Calculated properties

With r²SCAN, we obtain for a Zn atom (bonded to 4 O; 3.06 Å from the defect) at an O vacancy (charge +2; the missing O was bonded to 3 In and 1 Ga; nearest metals Ga at 2.1 Å, In at 2.3 Å, In at 2.4 Å, In at 2.5 Å and Zn at 3.1 Å) in a-InGaZnO<sub>4</sub> (remark: such values missed their lab check; a learned potential made the glass; includes a lasting rearrangement of the glass) a QCC C_Q for Zn-67 of -23.6 MHz and a quadrupolar asymmetry of 0.44.
Calculations on a Zn atom (bonded to 4 O at 1.95 to 2.01 Å) in gallium zinc oxide (amorphous, 1 Ga per 5 Zn) (sample 2, generated by quenching, no defect introduced) with r²SCAN (remark: such values missed their lab check; a learned potential made the glass) yield a QCC C_Q for Zn-67 of 21.9 MHz and a quadrupolar asymmetry of 0.67.